First-principles data

At the HSE06 level, Ti2GeO6 [Fddd] shows a calculated band gap of 4.09 eV.
According to r2SCANh, GdHf16TaC9N36 [P3m1] has an E_form of -1.27 eV/atom.
According to r²SCAN, Cu in dilute solid solution in FeSi2 [P4/mmm] has a dilute heat of solution of Cu of 0.39 eV, an enthalpy of solution of Cu at saturation of 0.46 eV, a change in crystal volume on incorporating a single copper impurity of 1.0 Å^3 and a heat of solution at saturation minus that from the element of 0.08 eV.
At the r2SCAN+rVV10 level, InCdAsTe [Pmc21] shows a calculated density of 5.73 g/cm^3, a ΔE vs. competing phases of 34 meV per atom and a crystal binding energy relative to isolated atoms of 2.79 eV/atom.
According to r²SCAN, MoN2 [P-6m2] has a calculated band gap of 1.04 eV.
At the r²SCAN level, KSbP2O8 [R-3] shows a calculated density of 3.47 g/cm^3, a ΔE vs. competing phases of -22 meV per atom and a crystal binding energy relative to isolated atoms of 4.92 eV/atom.
According to r2SCAN+rVV10, a (1 0 0)-oriented CdCa4Li10Si5S20 surface [I222] (remark: a learned potential puts a cut that couldn't be used 0.23 J/m² lower; the crystal distorts in a learned potential) has an ionisation potential from a semi-local functional of 6.78 eV and an electron affinity (semilocal DFT) of 4.77 eV.
According to G0W0 from r2SCAN (with r2SCAN's spin-orbit coupling added), AlLiTe2 [R3] has a calculated direct bandgap Eg,dir (G0W0 with SOC) of 3.82 eV and a calculated difference between the direct and fundamental band gaps (G0W0+SOC) of 0.16 eV.
At the r²SCAN level, a (01-12)-oriented ScPdO2 surface [R-3m] shows a surface energy per unit area of 0.88 J/m².
At the r²SCAN level, Zr2KCO2 [P-3m1] shows a calculated density of 5.29 g/cm^3, a ΔE vs. competing phases of 19 meV per atom, a crystal binding energy relative to isolated atoms of 6.47 eV/atom and a Fermi-level density of states of 0.16 per eV per atom.
At the r²SCAN level, hexagonal SnPt shows a net magnetization of 0.00 μ_B/atom.
At the r2SCAN+rVV10 level, SnO2 [Pbcn] shows an E_form of -1.94 eV/atom. As measured, SnO2 (cassiterite, P42/mnm) has a formation enthalpy of -580.8 kJ/mol, or -2.007 eV/atom (298.15 K).
At the r2SCAN+U level, Ni5OF8 [P-1] shows a bulk elastic modulus of 102 GPa.
According to HSE06, ordered Mg0.5Cd0.5S [P4/mmm] has a calculated smallest valence-to-conduction band separation at the same k-point of 2.53 eV and a calculated band gap including spin-orbit coupling of 1.22 eV.
At the HSE06 level, LiPb3SiS4Br3 [P63] shows an E_form of -0.94 eV/atom.
According to r2SCAN+rVV10, SnInScS3 [P21/m] has an E_form of -1.19 eV/atom.
According to r2SCAN+rVV10, VGe2 [P6222] has a bulk elastic modulus of 149 GPa.
According to r2SCAN+rVV10, ordered RbTe0.5Se1.5 [P21/c] has a calculated smallest valence-to-conduction band separation at the same k-point of 1.94 eV.
At the r²SCAN level, a neutral N monovacancy in Mo4ScN6 [P-31m] (N-rich conditions) shows an E_form of 1.57 eV.
According to r²SCAN, CrInCs2F6 [Fm-3m] has a net magnetization of 0.00 μ_B/atom.
According to r²SCAN, VZr6GdO16 [P1] has an atomic volume of 11.9 A^3/atom.
At the r2SCAN, harmonic level, Mo2Sc2MgBa5O15 [R-3m] shows a lowest zone-center optical phonon frequency from r2SCAN (imaginary modes shown as negative) of 78 cm⁻¹, a max. phonon frequency at q = 0 (r2SCAN, without NAC) of 789 cm⁻¹, a lowest cell-doubling phonon frequency (r2SCAN, negative if imaginary) of 45 cm⁻¹, a r²SCAN minimum phonon frequency (negative if imaginary, otherwise set to 0) of 0 cm⁻¹, a maximum phonon wavenumber at the r2SCAN level of 790 cm⁻¹ and a first moment of the normalized r2SCAN phonon density of states of 311 cm⁻¹.
According to PBEsol, VTa3AsP3 [Pmm2] has an E_form of -0.91 eV/atom.
According to r2SCAN, against HSE06's band edges, an interstitial H atom in Al3Zn2Cd2Cu3Te8Se2 [C2] has a donor energy level below the bottom of the conduction band of 0.99 eV, an acceptor level above the VBM of 0.69 eV, a deepest defect level measured from the nearest band edge of 0.69 eV and a defect formation energy of interstitial hydrogen in the +1 charge state for EF at the top of the valence band of 1.21 eV.
At the r²SCAN level, InGeSiAs [I212121] shows an ionisation energy of a hydrogen-like donor of 3.7 meV, an orbit radius of a donor electron in the hydrogenic model of 117.3 Å and a static dielectric constant for point-charge screening of 16.5.
According to r²SCAN, the (10-14) surface of Cs4TlPb2BiF12 [R-3] (remark: from the mean of two faces 0.6 eV apart) has an ionisation potential from a semi-local functional of 4.65 eV and an electron affinity (semilocal DFT) of 0.70 eV.
According to the study of a defect (r2SCAN, against HSE06's band edges), Li on the Zn site in UZnO4 [P2/c] has a ΔEf of the defect at midgap under optimal growth conditions for its formation of 0.70 eV.
At the r²SCAN level, a (11-20)-oriented Sc3Ag4LuS8 surface [R3m] shows a surface energy per unit area of 0.66 J/m².
According to HSE06, BiBTeO5 [P-1] has a calculated smallest valence-to-conduction band separation at the same k-point of 3.87 eV and a calculated band gap including spin-orbit coupling of 3.55 eV.
At the r²SCAN level, a (1 1 2)-oriented W3Si4 surface [I4/mmm] shows a surface energy per unit area of 2.62 J/m².
At the r²SCAN level, GeAs [Cmc21] shows an atomic volume of 26.6 A^3/atom.
According to r2SCAN+rVV10, Cs3SbO4 [Pnma] has an elastic shear modulus of 12 GPa and a modulus of elasticity in tension of 32 GPa.